{"formula": "gas-phase reaction Ta(NtBu)(NMe2)3 → Ta(NtBu)(NMe2)2 + NMe2", "xc": "PBE0-D3(BJ)", "Ta-N distance to the leaving ligand in the reactant [Å]": 1.995, "total Wiberg-Mayer bond order to the leaving ligand": 0.92, "relaxed force constant of the bond that breaks [N/m]": 334, "Bader charge on the leaving ligand in the reactant [e]": -0.55, "electronic dissociation energy to unrelaxed fragments [kJ/mol]": 401}
{"formula": "gas-phase reaction Ta(NH2)5 → Ta(NH2)4 + NH2", "xc": "PBE0-D3(BJ)", "Ta-N distance to the leaving ligand in the reactant [Å]": 2.024, "total Wiberg-Mayer bond order to the leaving ligand": 0.96, "relaxed force constant of the bond that breaks [N/m]": 289, "Bader charge on the leaving ligand in the reactant [e]": -0.57, "electronic dissociation energy to unrelaxed fragments [kJ/mol]": 439}
{"formula": "gas-phase reaction TaCl4(NH2) → TaCl4 + NH2", "xc": "PBE0-D3(BJ)", "Ta-N distance to the leaving ligand in the reactant [Å]": 1.941, "total Wiberg-Mayer bond order to the leaving ligand": 1.16, "relaxed force constant of the bond that breaks [N/m]": 405, "Bader charge on the leaving ligand in the reactant [e]": -0.43, "electronic dissociation energy to unrelaxed fragments [kJ/mol]": 433}